First-principles data

PBEsol predicts that the band of the O-H stretch of OH bonded to Zr (the highest in wavenumber of 3 such; one mode per cell) at the reacting site before the step Zr-O-H* + Hf(NMe2)4 → Zr-O-Hf(NMe2)3* + HNMe2 (earlier: ZrCl4 binds at O-H and loses Cl as HCl, then H2O replaces the grafted group's Cl with OH, releasing HCl (three times)) on SiO2(101) (α-cristobalite, 4.9 single silanols/nm²) (simulation cell of 1.6 nm²) (remark: such values missed their lab check in r2SCAN+rVV10) has an ω_harm of 3819 cm^-1.